Calculated properties

Formula & Space group & Case & Method & Remark & Result \\
\hline
monoclinic (P21/c) ZrO2 with Sr on 3.12% of the cation sites, compensating vacancies on 1.56% of the O sites and uncompensated vacancies on 1.56% of the O sites & - & stress-free, one quasi-random Zr31SrO62 cell & DFT-LDA & not checked against measurements & mean static permittivity (at fixed strain) 19.7; mean optical permittivity 5.60; lowest principal static permittivity (at fixed strain) 16.1; middle principal static permittivity (at fixed strain) 20.7; highest principal static permittivity (at fixed strain) 22.5 \\
a-InGaZnO$_4$ obtained at a quenching rate of 3 K ps⁻¹ & - & Zn atom (bonded to 4 O; 2.66 Å from the defect) at an O vacancy (charge +2; the missing O was bonded to 1 In, 1 Ga and 1 Zn; nearest metals In at 2.1 Å, Ga at 2.4 Å, Zn at 2.7 Å, Ga at 3.6 Å and Ga at 3.7 Å) & DFT (r2SCAN) & not checked against measurements; a learned potential made the glass; includes a lasting rearrangement of the glass; without the cell's charged background, about 0.2 eV higher per unit of positive charge; with the core hole its sign may differ & initial-state Zn 1s binding-energy shift (relative to its element's mean in the defect-free film) 0.28 eV; initial-state Zn 1s binding-energy shift (relative to the same atom without the defect) 0.54 eV \\
2H-aluminum nitride & - & point defect Sb$_\text{N}$, spin-polarized, total moment 0 μB at charge state +4 and 1 μB at charge state +3, not the lowest-energy structure but a metastable one at charge state +3 & DD-r²SCAN & one charge is never the lowest (negative U); the spin is unsure; a lower electronic state was found; an unsure charge correction; such barriers missed their lab check, and real ones can be far lower & classical capture barrier from the configuration-coordinate curves (hole capture at charge +3) 0.00 eV; Marcus capture barrier (hole capture at charge +3) 0.04 eV \\
pristine rhodium (111) substrate & - & surface Rh atom (bonded to 9 Rh, and to Ti of the adsorbate; level with the adsorbate-free surface's top heavy atom; one of 2 alike) beside the adsorbed product of the step TiCl3* → TiCl2* + Cl* (earlier: TiCl4 dissociates at its bond to Cl), surface coverage 1.01 nm⁻² & r²SCAN on r²SCAN+rVV10 geometries & the product may have lower forms & Bader charge of Rh (ground state) -0.28 e; Bader charge of Rh (with the core hole, counting its charge) -0.35 e; range of the initial-state Rh 3d5/2 shifts over the like atoms (highest less lowest) 0.10 eV \\
gaseous GaMe2(NMe3) & - & name: dimethyl(trimethylamine)gallium & G0W0@ωB97X-D3(BJ)//ωB97X-D3(BJ) & not checked against measurements & binding energy of occupied level 1 (counted from the highest, with levels of like energy grouped) 5.9 eV; binding energy of occupied level 2 (counted from the highest, with levels of like energy grouped) 8.8 eV; binding energy of occupied level 3 (counted from the highest, with levels of like energy grouped) 9.2 eV; binding energy of occupied level 4 (counted from the highest, with levels of like energy grouped) 10.0 eV; binding energy of occupied level 5 (counted from the highest, with levels of like energy grouped) 12.7 eV; binding energy of occupied level 6 (counted from the highest, with levels of like energy grouped) 13.0 eV \\
amorphous In-Ga oxide (In:Ga = 2:1) & - & In atom (neighbours O at 2.11, 2.12, 2.16, 2.19, 2.29 and 2.35 Å; nearest metal Ga at 3.05 Å; 2.94 Å from the defect) at interstitial H (charge +1; as a hydroxyl; nearest metals Ga at 2.4 Å, Ga at 2.4 Å, Ga at 2.4 Å, In at 2.8 Å and In at 2.9 Å) & HSE06 on r²SCAN geometries & such values missed their lab check, which had only other elements; a learned potential made the glass & quadrupole coupling C_Q of ¹¹⁵In -144 MHz; field-gradient asymmetry η 0.71 \\
ruthenium & Fm$\bar{3}$m, No. 225 & uniaxial strain ε$_{zz}$, z ⊥ (111), ε$_{xx}$ = ε$_{yy}$ = ε$_{xy}$ = 0 & DFT (r2SCAN) & run without spin, though a magnetic state lies lower at the highest stress & stiffness of the softest long-wavelength acoustic wave (at 3% tensile strain) 110.2 GPa \\
o-Hf$_{0.5}$Zr$_{0.5}$O$_2$ (Pca2₁, polar) & - & (101)-oriented film at -1% epitaxial strain, biaxial, one Hf$_{16}$Zr$_{16}$O$_{64}$ special quasirandom structure, uniform switching through the Pbcm phase, oxygen ions passing through the cation planes & r²SCAN+rVV10 & - & mean travel of the anions relative to the cations 0.675 Å; effective charge of an anion over its travel -2.03 e \\
Ge substituting for Cu at the Σ5 (310)[001] symmetric tilt grain boundary in fcc Cu & - & one Ge atom per 0.20 nm² of boundary, pulled along its normal at 0 K with the lateral lattice held, 40-site bicrystal 3.6 Å across at its narrowest with boundaries 12 Å apart, strain counted from the clean bicrystal's length, tension positive & RPBE & - & normal stress (at 0% strain) -1.5 GPa; normal stress (at 3% strain) 2.7 GPa; normal stress (at 6% strain) 6.1 GPa; normal stress (at 9% strain) 8.6 GPa; normal stress (at 12% strain) 10.2 GPa; normal stress (at 13.5% strain) 10.3 GPa \\
Hf on Mo's site in a stack of amorphous Al2O3 between Mo(110) electrodes with 6.2 more O per nm² & - & in the electrode's outer plane at interface 1, at a site bonded to 6 Mo + 3 O, 8.9×10¹³ per cm² & LAK & one site in one model; only its sign was checked against measurements & shift of the electron barrier (positive if the effective work function rises) -0.03 eV \\
In-site-doped InGaZnO$_4$ (R3m, Hf/(Hf + In) = 4 at.%, N_Hf = 4.9×10²⁰ cm⁻³) & - & separate Ga and Zn layers, neutral dopants (periodic supercell), pristine r2SCAN lattice, site symmetry 3m, spin-orbit coupling excluded & TASK on r²SCAN geometries & the same calculation in HSE06 missed its lab check; another form is close in energy, and other methods may prefer it & optical effective mass along c (undoped host with as many electrons in rigid bands) 0.376 m_e; optical effective mass perpendicular to c (undoped host with as many electrons in rigid bands) 0.366 m_e \\
monoclinic hafnium oxide & - & Nb$_\text{Hf}$–Y$_\text{Hf}$ pair, charge -1, spin 1/2, about C1 symmetry, nucleus: Hf with 7 O at 2.06 to 2.25 Å, 3.44 Å from the atom with the most spin & DD-PBE0 on HSE06 geometries & hardly checked against measurements for such a metal; the isotropic part lacks core polarization & isotropic ¹⁷⁷Hf hyperfine coupling a 8.02 MHz; axial ¹⁷⁷Hf hyperfine coupling b (A∥ = a + 2b) -0.17 MHz \\
4H-SiC(0001), with one OH on each top Si atom & - & W atom (in F5W; bonded to 5 F, and to O of the surface) of the adsorbed product of the step O-H* + WF6 → O-WF5* + HF, coverage 1.02 per nm² & HSE06 ΔSCF on r²SCAN+rVV10 geometries & not checked against measurements; an idealized termination; the product may have lower forms; less sure, as electrons probably drifted into a level that the hole pulls down; less sure for a transition metal in a compound & core-level W 4f7/2 binding-energy shift (relative to W bonded to 6 F in gaseous WF6) -4.02 eV \\
zinc-blende gallium arsenide & - & As$_\text{Ga}$–H$_\text{i}$ pair, charge 0, spin 1/2, about C3v symmetry, nucleus: As with 1 H at 1.56 Å and 3 As at 2.52 Å, part of the defect, 2.52 Å from the atom with the most spin & hybrid DFT (HSE06) & this charge is never the stable one; the isotropic part lacks core polarization; in a test radical the isotropic part was over 25% off the all-electron value & principal ⁷⁵As hyperfine value (smallest in size) 2585 MHz; principal ⁷⁵As hyperfine value (middle in size) 2585 MHz; principal ⁷⁵As hyperfine value (largest in size) 2679 MHz \\
hydroxylated rutile SnO2(110), with 4.7 terminal OH and 4.7 bridging OH per nm² & - & etch step *Sn + *OH + HBr(g) → *Sn-Br + H2O(g) (HBr turning OH into H2O), 1.29 nm² cell & r²SCAN+rVV10 & sensitive to the slab's thickness; the saddle covers only a later part of the step & Sn-Br distance at the transition state (a bond that the reaction forms) 3.20 Å; O-H distance at the transition state (a bond that the reaction forms) 0.99 Å; Br-H distance at the transition state (a bond that the reaction breaks) 2.05 Å; O-Sn distance at the transition state (a bond that the reaction breaks) 2.71 Å \\
isolated WCl$_5$(thf) complex splitting into WCl$_5$ and THF & - & thf: tetrahydrofuran & B2GP-PLYP-D3(BJ)//ωB97X-D3(BJ) & not checked against measurements & bond dissociation energy at 0 K 1.18 eV \\
amorphous InGaZnO_x (In/Ga/Zn molar ratio 3/1/1) & - & O atom (bonded to 3 In and 1 Ga; 3.91 Å from the defect) at interstitial H (charge -1; as H on metal; nearest metals In at 1.7 Å, Ga at 2.4 Å, Ga at 2.9 Å, In at 2.9 Å and In at 3.2 Å) & HSE06 on r²SCAN geometries & such values missed their lab check; a learned potential made the glass; usually not the lowest form at this charge & quadrupole coupling C_Q of ¹⁷O 1.12 MHz \\
β-Si$_3$N$_4$(0001) surface terminated with 6.0 NH$_2$ and 6.0 NH per nm² & - & band of the C-O stretch of CO bonded to Ru (the higher in wavenumber of 2 such; one mode per cell) at the reacting site after the step Ru(dmbd)(CO)3 → Ru(dmbd)(CO)2* + CO (dmbd = 2,3-dimethylbutadiene), 1.5 nm² surface cell & r²SCAN+rVV10 & not checked against measurements; the product may have lower forms & infrared intensity (per cell, field normal to the surface) 1.9 km/mol \\
B4 zinc oxide & - & point defect Mo$_\text{Zn}$, 1 × 10^20 defects per cm^3, each with charge +2 and 2 unpaired electrons, no phonon scattering by free carriers & r²SCAN + T-matrix and Boltzmann transport & this method missed its lab check on dopants that give free carriers; the defect's scattering is probably a little low; leaves out scattering by the defect's spin or reorientation; rough, as an atom is too loosely held to be harmonic; its structure depends on the supercell's size & mean phonon-defect scattering rate (1.5 THz) 88 ns⁻¹; mean phonon-defect scattering rate (2 THz) 27 ns⁻¹; mean phonon-defect scattering rate (3 THz) 61 ns⁻¹; mean phonon-defect scattering rate (4 THz) 60 ns⁻¹ \\
zirconium silicate & I4$_1$/amd, No. 141 & point defect N$_\text{O}$, charge +2, spin 1/2, about C1 symmetry, nucleus: Si with 3 O at 1.59 to 1.60 Å and 1 N at 1.83 Å, 1.83 Å from the atom with the most spin & r²SCAN on HSE06 geometries & a lower, rearranged state exists; the isotropic part lacks core polarization & isotropic ²⁹Si hyperfine coupling a 23.7 MHz; axial ²⁹Si hyperfine coupling b (A∥ = a + 2b) 0.26 MHz \\
pristine W(110) slab & - & band of the Mo-Cl stretch of Cl bonded to Mo (one mode per cell) at the reacting site after the step MoO2Cl2 → MoO2Cl* + Cl*, 1.1 nm² surface cell & DFT (PBEsol) & not checked against measurements; the product may have lower forms & infrared intensity (per cell, field normal to the surface) 34 km/mol \\
zinc-blende ZnS & - & point defect Ge$_\text{Zn}$, net magnetization 0 μB (q = +2), 1 μB (q = +1) & HSE06 + one-dimensional multiphonon theory & other routes probably dominate; depends on where the coupling is taken; such values missed their lab check badly, and real capture can be far faster & direct multiphonon capture cross-section at 300 K (hole capture at charge +1) 1.3e-23 cm²; direct multiphonon capture cross-section at 450 K (hole capture at charge +1) 1.9e-22 cm²; direct multiphonon capture coefficient at 300 K (hole capture at charge +1) 1.5e-16 cm³/s; activation energy of the capture cross-section near 300 K (hole capture at charge +1) 0.18 eV \\
gaseous MeCHO & - & name: acetaldehyde & binary-encounter-Bethe (BEB) theory on G0W0 levels//ωB97X-D3(BJ) & not checked against measurements & electron-impact ionization rate coefficient (Maxwellian electrons, kT = 2 eV) 8.2e-17 m³/s; electron-impact ionization rate coefficient (Maxwellian electrons, kT = 3 eV) 8e-16 m³/s; electron-impact ionization rate coefficient (Maxwellian electrons, kT = 5 eV) 6.3e-15 m³/s; electron-impact ionization rate coefficient (Maxwellian electrons, kT = 10 eV) 3.8e-14 m³/s \\
fluorinated bixbyite In$_2$O$_3$(111) (F: 10.1 nm⁻²) & - & etch step *InF3 + HF(g) → *InF3-F + H (on 1 O) (HF splitting its H-F bond), at a site with one In that starts bonded to O at 2.09, O at 2.17, O at 2.29, F at 2.11, F at 2.16 and F at 2.24 Å, 1.78 nm² cell & r²SCAN+rVV10 & the surface has many forms, and lower ones may exist; so low a frequency is only rough & lower bound on the transition state's imaginary frequency 94 cm-1 \\
H_i defect in amorphous In-W oxide, cation ratio In:W = 5:1 & - & 165-atom supercell, sample 6 & r²SCAN + transition-state theory & a learned potential made the glass; the activation energy is too high, to judge by measurements on In-Ga-Zn oxides & log10 of the defect's diffusivity in cm²/s (charge +1, at 100 °C) -17.5; log10 of the defect's diffusivity in cm²/s (charge +1, at 200 °C) -13.9; log10 of the defect's diffusivity in cm²/s (charge +1, at 300 °C) -11.6; log10 of the defect's diffusivity in cm²/s (charge +1, at 400 °C) -9.9 \\
ScAl & Pm$\bar{3}$m, No. 221 & point defect Ni$_\text{Al}$ & DFT (r2SCAN) & not checked against measurements & solution energy (against bulk Ni and bulk Al) 0.20 eV \\
Si$_{32}$C$_{16}$O$_{48}$H$_{32}$ model of organosilicate glass (SiCOH) in which one bridge in four is CH$_2$ & - & one H2 molecule, at one cell's bottleneck, in a ring of 8 Si, 2 C and 6 O atoms, centred 2.17 Å from the nearest atom of the undisturbed glass, closest contact H to H 2.06 Å, at the transition state & r²SCAN+rVV10 & the glass is a bond-switching model & harmonic wavenumber of the guest with the glass held still (highest mode) 4460 cm-1; harmonic wavenumber of the guest with the glass held still (2nd highest mode) 730 cm-1; harmonic wavenumber of the guest with the glass held still (3rd highest mode) 500 cm-1; harmonic wavenumber of the guest with the glass held still (4th highest mode) 460 cm-1; harmonic wavenumber of the guest with the glass held still (5th highest mode) 260 cm-1 \\
amorphous InGaZnO_x (In/Ga/Zn molar ratio 1/2/1) & - & O atom (bonded to 2 Ga and 1 Zn; 3.76 Å from the defect) at an O vacancy with one H 3.9 Å away (charge -1; as H on metal; the missing O was bonded to 2 Ga and 1 Zn; the metals nearest to the vacant site are Ga at 1.3 Å, Ga at 2.1 Å, In at 2.1 Å, Ga at 3.3 Å and Ga at 3.4 Å) & HSE06 on r²SCAN geometries & such values missed their lab check; a learned potential made the glass; metals trap two of the electrons, and in HSE06 such forms are almost never as stable as charge +1 & quadrupole coupling C_Q of ¹⁷O 5.12 MHz \\
N diffusion along the Σ7 (321)[-111] symmetric tilt grain boundary in bcc Mo & - & - & DFT (PBEsol) & the same calculation in r2SCAN missed its lab check & activation energy including any defect formation (along [-111]) 0.44 eV; activation energy including any defect formation (along [1-45]) 2.25 eV; activation energy in the easiest direction minus the bulk's -0.35 eV; activation energy in the easiest direction minus the bulk's, plus the segregation energy -2.07 eV \\
zirconium monosilicide & Cmcm, No. 63 & C$_\text{i}$–V$_\text{Zr}$ pair & DFT (r2SCAN) & not checked against measurements & formation energy relative to that of C's most stable site (extreme Zr-rich limit, where a native defect costs no energy) 6.21 eV; formation energy relative to that of C's most stable site (extreme Si-rich limit, where a native defect costs no energy) 0.31 eV; formation energy relative to that of C's most stable site (chemical potentials midway between their two extremes) 2.32 eV \\
α-cristobalite SiO2(101) with 4.9 single silanols per nm² & - & band of the C-C stretch of CH3 bonded to C (one mode per cell) at the reacting site after the step O-SiMe3* + AlMe2(OiPr) → O-AlMe(OiPr)* + SiMe4 (earlier: SiMe3(NMe2) binds at O-H and loses NMe2 as HNMe2), 1.6 nm² cell & DFT (PBEsol) & the product may have lower forms & mean length of the stretching bonds 1.517 Å \\
substitutional C on an O site with added H near the amorphous SiO$_2$/amorphous InGaZnO$_4$ interface & - & 2.5 Å from interface 2 on the amorphous InGaZnO$_4$ side & DFT (r2SCAN) & one site in one model; the glass itself may hold the carrier; the passivant doesn't stay bonded at the defect; includes a wider rearrangement of the stack; an unsure charge correction; its depth differs with its charge; the same calculation in HSE06 missed its lab check & transition level above valence band of amorphous InGaZnO4 (+7/+5) 1.41 eV \\